As dangling bond backed by one each of Al, Ga and In, with an O atom added, near the interface of Al2O3 on As-terminated In0.5Ga0.5As(001), 0.8 Å into the In0.5Ga0.5As from interface 2, the lower As-terminated (001) face of In0.5Ga0.5As against Al2O3 by r2SCAN (remark: one site in one model; the defect moves or rebonds away from this site; the site was built around H, so may be tight; a lower structure may be missing; the passivant also bonds to other atoms; not checked against measurements) -> energy change upon passivation, with atoms supplied by or released as O2 molecules and the Fermi energy at the center of the In0.5Ga0.5As bandgap (negative when exothermic) -3.28 eV, passivation reaction energy (negative if exothermic) from H2O, releasing H2 (Fermi level at mid-gap of In0.5Ga0.5As) -0.79 eV